DFT results

Calculations on a neutral Pt monovacancy (VPt) (site 3 of 3) in Al₃NiPt₄Y₂ (space group P4̄m2, no. 115) (cell size N_atoms = 30) with vdW-DF2 yield a DOS near EF (about ±0.4 eV) of 0.519 states/eV per atom.
With r2SCAN meta-GGA, we obtain for a (110)-oriented CoNiSnZr surface (space group F4̄3m, no. 216) (slab thickness = 4.4 Å) a DOS near EF (about ±0.2 eV) of 1.081 states/eV per atom.